First-principles data

Formula & Case & Method & Remark & Bader charge of the reacting Ru atom at the transition state [e] & Bader charge of the reacting Si atom at the transition state [e] & Bader charge of the reacting H atom at the transition state [e] \\
\hline
bare Ru(0001) & reaction SiH2(NEt2)2 → SiH(NEt2)2* + H* (SiH2(NEt2)2 = bis(diethylamino)silane) at a full inhibitor layer of (dimethylamino)trimethylsilane (bound by SiMe3(NMe2) → SiC5H14N* + ½ H2; 1.9 per nm²), less one molecule per cell,, 1.57 nm² cell & r2SCAN+rVV10 & the inhibitors move aside, over an unknown barrier & -0.31 & 2.24 & -0.22 \\